Calculated properties

[r²SCAN+D3(BJ)-ATM+SOC] KGaPo2 (I4/mcm), (101) slab, 8.2 Å film (remark: doubtful: it includes the strain energy of another functional's geometry): surface energy = 0.34 J/m²
[HISS] CdHg2Zn2Se5 (I-4m2), (100) slab, 6.3 Å film (remark: doubtful: it includes the strain energy of another functional's geometry): surface energy = 0.33 J/m²
[SG4] BiInS3 (Pnma), (001) slab, 13.0 Å film (remark: doubtful: it includes the strain energy of another functional's geometry): surface energy = 0.10 J/m²
[PET-OMat-S (machine-learned potential)] Y3RhGa3Si2 (P-62m), (10-10) slab, 11.8 Å film: surface energy = 1.10 J/m²
[HSE06] CoPtNi2Si5 (P3m1), (11-20) surface, 5.6 Å film (remark: doubtful: it includes the strain energy of another functional's geometry): surface energy = 1.54 J/m²
[PBEsol+U] wolframite-type FeVO4 (P2/c), (001) slab, 4.8 Å film (remark: not the ground state; doubtful: it includes the strain energy of another functional's geometry): surface energy = 0.97 J/m²
[HISS] Y4ScAu5 (P4/mmm), (110) surface, 4.9 Å film (remark: doubtful: it includes the strain energy of another functional's geometry): surface energy = 1.10 J/m²
[r2SCAN] MoRh2Co (I4/mmm), (100) surface, 3.8 Å film: surface energy = 2.75 J/m²